Crystal & Space group & Case & Functional & Remark & Result \\
\hline
Zn(C2H5)F adsorbed on Mo(110) & - & - & rev-vdW-DF2 & this method missed its lab check on binding energies; some starts fell apart, so it may be short-lived & harmonic free energy of adsorption at 10 Pa (200 °C) -0.56 eV; harmonic free energy of adsorption at 10 Pa (300 °C) -0.29 eV; harmonic free energy of adsorption at 10 Pa (400 °C) -0.03 eV \\
amorphous InGaZnO_x (In/Ga/Zn molar ratio 4/1/1) & - & 12 Ga atoms, no defects, quench #2 & LAK on r²SCAN geometries & such values missed their lab check; a learned potential made the glass & mean size of the quadrupole coupling C_Q of ⁷¹Ga (over all) 16.2 MHz; mean size of the quadrupole coupling C_Q of ⁷¹Ga (over the 7 bonded to 4 O) 17.2 MHz; mean size of the quadrupole coupling C_Q of ⁷¹Ga (over the 5 bonded to 5 O) 14.8 MHz \\
heavily doped InP (F-43m) with 3.12% substitution of In by Si ([Si] = 6.1×10²⁰ cm⁻³) & - & periodic doping, neutral charge state, lattice vectors held at pristine r2SCAN+rVV10 values, SOC off & HSE06 on r²SCAN geometries & not checked against measurements & number of free electrons per dopant 1; calculated band gap of the undoped host 1.393 eV \\
Rh$_{3}$W & P6$_{3}$/mmc, #194 & - & r²SCAN + Boltzmann transport & this method missed its lab check & electron mean free path at 295 K, as ρλ over the phonon-limited resistivity (along a) 5.08 nm; electron mean free path at 295 K, as ρλ over the phonon-limited resistivity (along c) 4.37 nm; current-weighted electron mean free path at 295 K (along a) 7.08 nm; current-weighted electron mean free path at 295 K (along c) 5.88 nm \\
amorphous InGaZnO4 of low density (5.24 g/cm³) & - & O atom (bonded to 3 In; 3.42 Å from the defect) at an O vacancy (charge +2; the missing O was bonded to 1 In, 1 Ga and 1 Zn; nearest metals In at 2.5 Å, Zn at 2.7 Å, Ga at 2.8 Å, Zn at 3.0 Å and In at 3.1 Å) & r2SCAN & such values missed their lab check; a learned potential made the glass & quadrupole coupling C_Q of ¹⁷O -4.53 MHz; field-gradient asymmetry η 0.47 \\
bare Mo(110) versus 4H-SiC(0001), with one OH on each top Si atom & - & initial uptake of MoCl5 after the inhibitor (dimethylamino)trimethylsilane (100 Pa; a layer with a one-molecule gap in each cell wherever it stays), P$_{prec}$ = 10 Pa & transition-state theory on r²SCAN+rVV10 (no better than guessing on published processes) & this method missed its lab check on sticking probabilities; first steps on ideal surfaces, not a film's selectivity; this approach missed its lab check on selectivity; uptake on Mo(110) may be too high; uptake on hydroxylated SiC may be too high & log10 of the uptake rate on Mo(110) over that on hydroxylated SiC (250 °C) 8.4; log10 of the uptake rate on Mo(110) over that on hydroxylated SiC (400 °C) 7.9; log10 of the uptake rate on Mo(110) over that on hydroxylated SiC (550 °C) 7.6 \\
Si$_{0.5}$Ge$_{0.5}$(100) slab with one Si-bound OH and one Ge-bound H per dimer, alternating between the two sides of the row & - & surface Si atom (bonded to 2 Si and Ge, and to O of the adsorbate; 2.8 Å below the adsorbate-free surface's top heavy atom) beside reacted O2 (inserted into a surface Si-Si bond), adsorbed at an areal density of 0.82/nm² & PBEsol ΔSCF on r²SCAN+rVV10 geometries & one random arrangement of the alloy; other products may be lower & core-level Si 2p3/2 binding energy (from the vacuum level of the adsorbate-free surface, calibrated to one measured line) 104.45 eV; core-level Si 2p3/2 binding-energy shift (relative to the substrate's own line) 0.69 eV \\
bilayer of MoSSe (Se-Mo-S from the bottom) on WSe2 midway between AbA BaB and AbA CbC stacking & - & stacking listed bottom to top, anions in uppercase, layers strained to a common in-plane lattice constant & rev-vdW-DF2 & not checked against measurements & electrostatic potential step (vacuum above minus below) -766.0 mV \\
NH/Mo$_{3}$Si(110) adlayer system with Si termination & - & slab cell with a surface area of 1.35 nm² & r²SCAN+rVV10//rev-vdW-DF2 & not checked against measurements & mean formation energy per adsorbate (0.7 per nm², against NH3(g) and H2(g)) -0.28 eV; mean formation energy per adsorbate (3.0 per nm², against NH3(g) and H2(g)) -0.39 eV; mean formation energy per adsorbate (5.9 per nm², against NH3(g) and H2(g)) -0.41 eV; mean formation energy per adsorbate (8.9 per nm², against NH3(g) and H2(g)) -0.34 eV \\
bare wurtzite ZnO(10-10) & - & ordered monolayer of the phosphonic acid C18H39O3P (R-PO(OH)2 → RPO3H* + H*, R = octadecyl, H* on a surface anion) & BEEF-vdW on rev-vdW-DF2 geometries & not checked against measurements; a small difference, which magnifies errors; at one density or more, a proton has passed between the heads, so the equation gives their average form & reaction energy per added molecule (on going from 2.98 to 3.98 per nm², negative if favourable) -3.1 eV \\
amorphous-phase Al$_{3}$O$_{3}$N & - & reaction Al-O + H2O → Al-OH + H-O of one molecule with one Al-O bond, for one typical Al–O bond of length 1.84 Å, Al bound to 3 O and 1 N, departing O bound to 3 Al, Al–O–Al angles of 112° and 141° to this bond & PBE0-D3(BJ) on r²SCAN+rVV10 geometries & the same calculation in r2SCAN+rVV10 missed its lab check on reaction energies; a learned potential made the glass; other bonds change too; the search is unsure in glasses with a metal; the molecule falls apart with no barrier & reaction energy (from the free gas and the empty glass, negative if favourable) 0.66 eV \\
model 2 of the a-SiO$_{2}$/a-InGaZnO$_{4}$ interface with a nearby O vacancy and added N & - & 0.5 Å into the a-InGaZnO$_{4}$ from interface 2 & HSE06 & one site in one model; includes a wider rearrangement of the stack; this method missed its lab check & transition level above valence band of amorphous InGaZnO4 (+2/-1) 1.55 eV \\